| formula | system | functional | remark | result |
|---|---|---|---|---|
| α-cristobalite SiO₂(101) slab terminated by 4.9 single Si–OH groups per nm² of surface | etch step (*O)3Si(SH) + H2O(g) → (*O)3Si(OH) + H2S(g) (H2O replacing SH), computational cell spanning 1.63 nm² in the surface plane | r2SCAN+rVV10 | so low a frequency is only rough | lower bound on the transition state's imaginary frequency 189 cm-1 |
| Si0.5Ge0.5(100)-(2×1), with one Cl on each dimer atom | etch step (*Si)GeCl3 → *SiCl + GeCl2(g) (GeCl2 leaving; once the site has reacted with 2 HCl), at the Ge that starts bonded to Cl at 2.15, Cl at 2.16, Cl at 2.16 and Si at 2.45 Å, whose 2.16 Å bond breaks, whose 2.45 Å bond breaks, 1.22 nm² cell | r2SCAN+rVV10 | includes the strain of a crowded layer; one random arrangement of the alloy; so low a frequency is only rough | lower bound on the transition state's imaginary frequency 36 cm-1 |
| H-covered Si(001)-2×1, strained by −1.5% in its plane | reaction Si2H6(g) + H* → SiH3* + SiH4(g) (exchange with a surface group; the molecule's Si atom gives one of its own H atoms to the leaving group, and takes the surface's) at a surface Si atom, 2.29 nm² cell | r2SCAN+rVV10 | - | lower bound on the transition state's imaginary frequency 56 cm-1 |
| β-Si3N4(0001) with 6.0 NH2 and 6.0 NH per nm² | etch step (*N)2(*NH)Hf(NH2) + HF(g) + H2O(g) → (*N)2(*NH)HfF + H2O(g) + NH3(g) (HF replacing NH2, with H2O as the proton's relay; Hf in place of the reacting Si atom; the site also has a dative bond to *NH), 1.50 nm² cell | r2SCAN+rVV10 | the saddle covers only a later part of the step; the saddle may be that of another motion; so low a frequency is only rough | lower bound on the transition state's imaginary frequency 71 cm-1 |
| H-terminated Ge(100)-(2×1) (one H per dimer atom) | etch step (*Ge)2(*GeH)GeF + HF(g) + H2O(g) → (*Ge)(*GeH)GeF2 + *GeH + H2O(g) (HF breaking the Ge-Ge back bond, with H2O as the proton's relay), computational cell spanning 1.28 nm² in the surface plane | r2SCAN+rVV10 | - | lower bound on the transition state's imaginary frequency 811 cm-1 |
| bare WC(0001), ending in W | reaction SiMe3(NMe2) → SiMe3* + NMe2* (SiMe3(NMe2) = (dimethylamino)trimethylsilane), cell footprint 0.88 nm² | r2SCAN+rVV10 | an unconfirmed saddle | lower bound on the transition state's imaginary frequency 118 cm-1 |
| amorphous WO₃ with 4.1 OH/nm² (model of the native oxide on W) | reaction Ru(EtCp)2 → C14H17Ru* + H* (by C-H scission; Ru(EtCp)2 = bis(ethylcyclopentadienyl)ruthenium), cell footprint 1.46 nm² | r2SCAN+rVV10 | an unconfirmed saddle; one patch of a glass that a learned potential made | lower bound on the transition state's imaginary frequency 850 cm-1 |
| amorphous HfO₂ with 6.7×10¹⁴ OH/cm² | reaction C2F3O2* + H* → CF3COOH at a full inhibitor layer of CF3COOH (bound by CF3COOH + OH* → C2O2F3* + H2O; 4.2 per nm²), cell footprint 1.19 nm² | r2SCAN+rVV10 | one patch of a glass that a learned potential made | lower bound on the transition state's imaginary frequency 103 cm-1; zero-point correction to the activation barrier -0.01 eV |
| hydrogen-terminated 4H-SiC(0001) with one Si-H bond per top-layer Si atom | etch step (*C)3SiH + HF(g) + H2O(g) → (*C)3SiF + H2(g) + H2O(g) (HF replacing H, with H2O as the proton's relay), computational cell spanning 0.98 nm² in the surface plane | r2SCAN+rVV10 | on the hexagonally stacked one of this polytype's two terraces | lower bound on the transition state's imaginary frequency 383 cm-1 |
| (0001)-oriented α-Al₂O₃ with a hydroxylated surface, 15.3 bridge-bonded OH per nm² | reaction (O)2AlEt* + H2O → (O)2Al(OH)* + C2H6 (co-reactant's ligand exchange; following O-H* + AlEt3 → O-AlEt2* + C2H6 and then O-H* + O-AlEt2* → (O)2AlEt* + C2H6; the grafted Al is bonded to one Al, two O and one OH of the surface), cell cross-section 1.37 nm² parallel to the surface | r2SCAN+rVV10 | the saddle covers only a later part of the step | lower bound on the transition state's imaginary frequency 698 cm-1 |
| AlN (101̄0) facet with one Al–NH₂ bond per top Al and one N–H bond per top N | reaction NH2* + aniline → NHPh* + NH3 (surface group's replacement), calculated in a cell of 0.93 square nanometers | r2SCAN+rVV10 | so low a frequency is only rough | lower bound on the transition state's imaginary frequency 94 cm-1 |